Crystal	Space group	Case	Functional	Remark	Result
BaCaTi2O6	P4/mmm, tetragonal	+0.5% strain applied along the [110] axis	PBEsol	-	energy relative to the unstrained cell 0.218 meV/atom; uniaxial stress, positive in tension 1.421 GPa
InGa3Se4	P3m1, trigonal	-0.5% biaxial strain parallel to (0001)	PBEsol+D3	-	mean electron mass 0.09 m_e
L10 NiFe	P4/mmm	-	EAM (force field)	-	energy relative to the CuPt type structure -167.2 meV/atom
Cu7Zn	P2/m	-	PBEsol	without LO-TO splitting	top optical phonon 257 cm-1
GeSiO4	P21212, orthorhombic	pressurized to 8 GPa	PBE	-	longest distance from Si to its first shell of neighbours 1.829 Å; change in volume -2.851 %
Mg4TiN4	P-43m	on the lattice of Mg4ZrN4	HSEsol	-	calculated smallest direct gap 3.713 eV
CaMg2Sb2	P-3m1, trigonal	-1.5% biaxial strain parallel to (0001)	PBEsol	without LO-TO splitting	top optical phonon 251 cm-1
GeSi3	R3m, rhombohedral	-1.5% biaxial strain parallel to (0001)	SevenNet-l3i5 (machine-learned potential)	-	energy relative to the unstrained cell 5.290 meV/atom; mean in-plane stress, positive in tension -2.703 GPa
Ga3AlN4	Cm, monoclinic	-3% biaxial strain parallel to (010)	SevenNet-l3i5 (machine-learned potential)	-	volume 11.0 Å³/atom
In5GaSb3As3	Cm, monoclinic	-	PET-MAD-S 1.6 (machine-learned potential)	-	shear modulus (Hill average) 24.49 GPa; Young's modulus (Hill average) 62.99 GPa
In4S3Se3	R32, rhombohedral	-	r2SCAN	-	bulk modulus 74 GPa
GeTi3O8	P312	-	PBEsol	doubtful	hole mass (harmonic mean over directions) 1.716 m_e